* F₆HfK₂ [C2/c]: r2SCAN, of the electrons alone index of refraction 1.489, birefringence 0.028; vs lab value: refractive index = 1.449 (monoclinic, single crystal, least principal value)
* CrP [P-6m2]: phonons alone in r2SCAN, at 300 K electron MFP at room temperature from r²SCAN 5.6 nm
* Al₂Sc [P6₃/mmc]: r2SCAN theoretical density 3.05 g/cm3, E_hull (compound itself excluded from the hull) 6 meV atom⁻¹, cohesion energy 4.26 eV atom⁻¹, total DOS at the Fermi energy 0.56 per eV per atom; vs lab value: Al2Sc (Fd-3m): density = 3.017 g/cm³ (X-ray density)
* arsenopyrite-type RuSSb, temperature: 300: Boltzmann equation in PET-OMAD, on a structure that the potential relaxed and DFT didn't ratio of coherences' conductivity κC to total lattice thermal conductivity at room temperature (Boltzmann equation, machine-learned force field) 0.0 %, fractional four-phonon scattering rate Γ4/Γ_tot of heat-carrying phonons at room temperature from the Boltzmann transport equation (BTE) using an ML interatomic potential 2 %, phonon MFP at 50% of cumulative κL at room temperature from the Boltzmann transport equation with an MLIP 134.3 nm